Calculated properties

crystal; space group; theory; result
Ti4In3; P63/m, #176; DFT-r2SCAN; "average Bader volume of Ti 15.0 Å3; average Bader volume of In 24.8 Å3"
K2AuSbBr6; P1, #1; r2SCAN+rVV10; "average Bader volume of K 23.1 Å3; average Bader volume of Au 30.9 Å3; average Bader volume of Sb 20.9 Å3; average Bader volume of Br 39.6 Å3"
Cu3NiSe4; I-42m; DFT-r2SCAN; "average Bader volume of Cu 14.2 Å3; average Bader volume of Ni 13.4 Å3; average Bader volume of Se 25.8 Å3"
Hf3Au2Zn4; C2/m, #12; DFT-r2SCAN; "average Bader volume of Hf 14.9 Å3; average Bader volume of Au 23.7 Å3; average Bader volume of Zn 15.4 Å3"
Na2Pb3ZrTe6; C2/m, #12; r2SCAN+rVV10; "average Bader volume of Na 9.9 Å3; average Bader volume of Pb 27.6 Å3; average Bader volume of Zr 15.8 Å3; average Bader volume of Te 44.0 Å3"
CsRb2ZrCl8; P2/m; r2SCAN+rVV10; "average Bader volume of Cs 39.6 Å3; average Bader volume of Rb 25.5 Å3; average Bader volume of Zr 11.6 Å3; average Bader volume of Cl 31.6 Å3"
V2W3Cr; Cmmm, #65; DFT-r2SCAN; "average Bader volume of V 10.0 Å3; average Bader volume of W 18.0 Å3; average Bader volume of Cr 11.1 Å3"
RbK(NO3)2; C2/c; DFT-r2SCAN; "average Bader volume of Rb 26.0 Å3; average Bader volume of K 19.8 Å3; average Bader volume of N 6.1 Å3; average Bader volume of O 17.0 Å3"
Ba2YUS6; P21/c, #14; r2SCAN+rVV10; "average Bader volume of Ba 27.2 Å3; average Bader volume of Y 14.2 Å3; average Bader volume of U 18.0 Å3; average Bader volume of S 31.0 Å3"
Sr2Cu3As4; P-4m2; DFT-r2SCAN; "average Bader volume of Sr 18.1 Å3; average Bader volume of Cu 14.8 Å3; average Bader volume of As 25.3 Å3"
Ca2Ti6O11N2; Cm; DFT-r2SCAN; "average Bader volume of Ca 13.5 Å3; average Bader volume of Ti 7.2 Å3; average Bader volume of O 14.2 Å3; average Bader volume of N 14.9 Å3"
MnNiPt6; P4/mmm, #123; DFT-r2SCAN; "average Bader volume of Mn 9.5 Å3; average Bader volume of Ni 9.9 Å3; average Bader volume of Pt 16.3 Å3"
semi-Heusler MnCuSb; -; DFT-r2SCAN; "average Bader volume of Mn 13.8 Å3; average Bader volume of Cu 14.9 Å3; average Bader volume of Sb 27.6 Å3"
AuIn2Se; Cmc21, #36; r2SCAN+rVV10; "average Bader volume of Au 25.5 Å3; average Bader volume of In 22.2 Å3; average Bader volume of Se 32.8 Å3"
MoCrB2; I41md; DFT-r2SCAN; "average Bader volume of Mo 12.4 Å3; average Bader volume of Cr 9.0 Å3; average Bader volume of B 8.1 Å3"
CsGdS2; R-3m, #166; r2SCAN+rVV10; "average Bader volume of Cs 35.4 Å3; average Bader volume of Gd 17.0 Å3; average Bader volume of S 32.4 Å3"
Ti5Ge4; Pnma, #62; DFT-r2SCAN; "average Bader volume of Ti 11.1 Å3; average Bader volume of Ge 22.0 Å3"
Ti6FeCo5; Cmmm, #65; DFT-r2SCAN; "average Bader volume of Ti 9.9 Å3; average Bader volume of Fe 16.8 Å3; average Bader volume of Co 16.7 Å3"
Zr3Au5; P4/mmm, #123; DFT-r2SCAN; "average Bader volume of Zr 13.9 Å3; average Bader volume of Au 22.2 Å3"
C2H3KS3; P21/c, #14; r2SCAN+rVV10; "average Bader volume of K 21.2 Å3; average Bader volume of C 11.4 Å3; average Bader volume of H 6.5 Å3; average Bader volume of S 30.5 Å3"
Mg4Pd2In; P63/mmc, #194; DFT-r2SCAN; "average Bader volume of Mg 6.7 Å3; average Bader volume of Pd 32.7 Å3; average Bader volume of In 40.0 Å3"
Ag3NiSb3S8; R-3m, #166; DFT-r2SCAN; "average Bader volume of Ag 17.9 Å3; average Bader volume of Ni 10.9 Å3; average Bader volume of Sb 18.7 Å3; average Bader volume of S 23.6 Å3"
Ca3Pd5Ga2; P4/mbm, #127; DFT-r2SCAN; "average Bader volume of Ca 13.6 Å3; average Bader volume of Pd 24.6 Å3; average Bader volume of Ga 14.5 Å3"
Fr2CuF6; I4/mmm, #139; DFT-r2SCAN; "average Bader volume of Fr 39.3 Å3; average Bader volume of Cu 6.3 Å3; average Bader volume of F 15.5 Å3"